Simulation summary

bulk Janus 3R-molybdenum sulfoselenide, T/K = 600 by r2SCAN+rVV10 → median velocity of phonons carrying heat along the worst-conducting direction 1.5 km s⁻¹, median heat-carrier lifetime in the least thermally conductive direction 51 ps
D022 TiAl3 (space group I4/mmm), at 300 K by DFT (r2SCAN) → κ-weighted median phonon group velocity for transport along the most conductive direction 2.8 km s⁻¹, median phonon scattering time for heat-carrying modes in the direction of best heat conduction 10 ps
NaCr3O8 (space group C2/m, #12), T/K = 300 by r2SCAN+U → κ-weighted median phonon group velocity for transport along the most conductive direction 2.8 km s⁻¹, median phonon scattering time for heat-carrying modes in the direction of best heat conduction 3.1 ps
O3-type NaCrS2 (space group R-3m), at 300 K by DFT (r2SCAN) → median velocity of phonons carrying heat along the worst-conducting direction 1.8 km s⁻¹, median heat-carrier lifetime in the least thermally conductive direction 7.0 ps
KTbGeS4 (space group P2_1, #4), T/K = 600 by r2SCAN+rVV10 → κ-weighted median phonon group velocity for transport along the most conductive direction 1.8 km s⁻¹, median phonon scattering time for heat-carrying modes in the direction of best heat conduction 3.9 ps
KMnP (space group P4/nmm, #129), T/K = 600 by DFT (r2SCAN) → κ-weighted median phonon group velocity for transport along the most conductive direction 2.4 km s⁻¹, median phonon scattering time for heat-carrying modes in the direction of best heat conduction 7.3 ps
2H-AgCoO2 (space group P63/mmc), at 600 K by r2SCAN+U → κ-weighted median phonon group velocity for transport along the most conductive direction 3.7 km s⁻¹, median phonon scattering time for heat-carrying modes in the direction of best heat conduction 6.9 ps
NiPdS4 (space group C2/c, #15), T/K = 600 by r2SCAN+rVV10 → median velocity of phonons carrying heat along the worst-conducting direction 1.5 km s⁻¹, median heat-carrier lifetime in the least thermally conductive direction 13 ps